DFT results

Compound	Space group	Method	Result
CsBiGeI6	#149	r2SCAN+rVV10	heat of formation -0.69 eV/atom
FeTaO4	#13	r2SCAN+U	C44 88.0 GPa; C55 115 GPa; C66 85.4 GPa; C15 -11.3 GPa; C25 -16.0 GPa; C35 -24.3 GPa
Mn2TaAl	#123	r²SCAN	intensity reflection coefficient at 450 nm 50 %; intensity reflection coefficient at 550 nm 47 %; intensity reflection coefficient at 633 nm 50 %; intensity reflection coefficient at 650 nm 50 %
CsPdH	Cmcm	r2SCAN+rVV10	ΔE(VB1–VB2) 0.10 eV
Mg2PtZn	#63	r²SCAN	C44 20.1 GPa; C55 35.9 GPa; C66 45.7 GPa
CaSnGe2O6	#15	r²SCAN	heat of formation -2.01 eV/atom
Ca2MoF8	#12	r2SCAN+U	site-resolved magnetic moment (Mo) 1.15 Bohr magnetons
Hg2As3Br	#15	r2SCAN+rVV10 shifted to the HSE06 gap	n(0) 3.35; optical dielectric constant 11.2; refractive index at 589 nm 4.45; optical birefringence (λ → ∞) 0.240; birefringence Δn at 589 nm 0.790; direct optical absorption onset E_onset at 1 μm⁻¹ 1.85 eV